Calculated properties

Formula	Case	Method	Remark	Result
clean Ru(0001) surface after uptake of 11.9 I atoms/nm²	periodic surface cell, 0.76 nm² in area	r2SCAN+rVV10	a rebuilt layer, which a real surface needn't reach	mean Bader charge (added I bonded to 2 Ru, with at least one of those over 0.6 Å above it) -0.14 e; mean I-Ru bond length (added I bonded to 2 Ru, with at least one of those over 0.6 Å above it) 2.684 Å
bare m-HfO2(001) surface	Cl atom (bonded to 2 Hf of the surface; Cl-surface Hf 2.51 to 2.79 Å) of reacted Si2Cl6 (split into Cl4Si2 (on O) and 2 × Cl (on Hf)), surface coverage 0.95 nm⁻²	PBEsol ΔSCF on r2SCAN+rVV10 geometries	its lab check passed, but had no case like this; the surface is metastable, as it has a lower form; other products may be lower	core-level Cl 2p3/2 binding energy (from the vacuum level of the adsorbate-free surface, calibrated to one measured line) 204.87 eV
protolytic elimination of HCl from SiCl(NH2)3 + NH3 to form Si(NH2)4 in the gas phase	-	ωB97M-V//ωB97X-D3(BJ)	this method missed its lab check on activation energies	transition-state enthalpy at 298 K (relative to the separated reactants, singlet path, step 2 of 2) 2.4 kJ/mol
OH-terminated α-cristobalite SiO2(101) with 4.9 single Si-OH groups per nm²	band of the bend of CH bonded to two C and Hf (mixed with the C-C stretch of CH bonded to two C and Hf; the 4th highest in wavenumber of 6 such; 2 modes per cell) at the reacting site before the step O-Hf(C5H5)(NMe2)(OH)* + H2O → O-Hf(C5H5)(OH)2* + HNMe2 (earlier: HfCp(NMe2)3 binds at O-H and loses NMe2 as HNMe2, then H2O replaces the grafted group's NMe2 with OH, releasing HNMe2), computational cell 1.6 nm² in area	rev-vdW-DF2	not checked against measurements	infrared intensity (per cell, field normal to the surface) 51 km/mol